At the r²SCAN level, near-interface H interstitial in the m-HfO$_2$(001)/a-SiO$_2$ stack (2.3 Å into the monoclinic HfO2 from interface 2, bonded to 1 O at charge +1, bonded to 2 Hf at charge -1) (remark: one site in one model; a metastable level in HSE06; its depth differs with its charge; the same calculation in HSE06 missed its lab check) shows a thermodynamic transition level ε(0/-1) referenced to the valence band maximum of monoclinic HfO$_2$ of 1.55 eV.